DFT results

| formula | symmetry | functional | result |
|---|---|---|---|
| ZnGeTe2 | Pnma, No. 62 | r2SCAN+D4 | density 5.68 g/cm³; ΔE vs. competing phases 75 meV atom⁻¹ |
| zinc disulfide | Pa-3, No. 205 | DFT-r2SCAN | density 4.09 g/cm³; ΔE vs. competing phases 145 meV atom⁻¹; atomisation energy per atom 2.97 eV atom⁻¹ |
| Ca2HfZrO6 | P21/c | DFT-r2SCAN | density 5.79 g/cm³; ΔE vs. competing phases 0 meV atom⁻¹; atomisation energy per atom 6.95 eV atom⁻¹ |
| EuRh2Si2 | I4/mmm, No. 139 | DFT-PBE | density 7.98 g/cm³; ΔE vs. competing phases -96 meV atom⁻¹; atomisation energy per atom 5.51 eV atom⁻¹; density of states at the Fermi level 0.62 per eV per atom |